First-principles data

Task: estimate the optB88-vdW result for Sc2HfZrN4 [P4/mmm] (1 + 1 superlattice).
Answer: DOS within ~0.4 eV of EF 0.224 states/eV per atom

Q: What does WC give for ordered HfTa0.5Nb0.5Cr4 [P-4m2] (superlattice, 1/1 stacking)?
A: The DOS within ~0.4 eV of EF is 0.777 states/eV per atom.

Q: What does r2SCAN+rVV10 give for ordered Ba0.5Sr0.5MgSi [P4mm]?
A: The DOS within ~0.4 eV of EF is 0.102 states/eV per atom.

Task: estimate the SOGGA11 result for ordered LuSb0.5As0.5 [R-3m].
Answer: DOS within ~0.4 eV of EF 0.152 states/eV per atom

Q: What does DFT (r2SCAN) give for LaPtGaN [P4/nmm]?
A: The DOS within ~0.4 eV of EF is 0.301 states/eV per atom.

Q: What does vdW-DF-C09 give for ordered Hf3Sn0.5Ge0.5N [Amm2] (superlattice, 1/1 stacking)?
A: The DOS within ~0.4 eV of EF is 0.425 states/eV per atom.

Task: estimate the DFT (r2SCAN) result for YLuLa6O2 [Pmma] (superlattice, 2/2 stacking).
Answer: DOS within ~0.4 eV of EF 0.899 states/eV per atom

Task: estimate the DFT (LDA) result for PdAuNiSn2 [P3m1].
Answer: DOS within ~0.4 eV of EF 0.398 states/eV per atom

Q: What does DFT (r2SCAN) give for Nb3Zn [Pm-3n]?
A: The DOS within ~0.4 eV of EF is 1.205 states/eV per atom.

Task: estimate the DFT (PBEsol) result for purple plague (AuAl2) [Fm-3m].
Answer: DOS within ~0.4 eV of EF 0.299 states/eV per atom

Task: estimate the DFT (PBEsol) result for HfTiC [R-3m] (2 + 2 superlattice).
Answer: DOS within ~0.4 eV of EF 0.470 states/eV per atom

Q: What does LAK give for Zr2TaVN2 [P4mm]?
A: The DOS within ~0.4 eV of EF is 0.414 states/eV per atom.

Q: What does DFT (r2SCAN) give for ordered Sc2In0.5Ga0.5S [P-6m2] (superlattice, 1/1 stacking)?
A: The DOS within ~0.4 eV of EF is 0.522 states/eV per atom.

Task: estimate the DFT (r2SCAN) result for Hg4SrBiAs [R-3m] (superlattice, 2/2 stacking).
Answer: DOS within ~0.4 eV of EF 0.318 states/eV per atom

Task: estimate the r2SCAN-L result for ZrSe [Cmcm].
Answer: DOS within ~0.4 eV of EF 0.414 states/eV per atom

Task: estimate the DFT (PBEsol) result for TaNbCrMoC2 [P3m1] (superlattice, 2/2 stacking).
Answer: DOS within ~0.4 eV of EF 0.451 states/eV per atom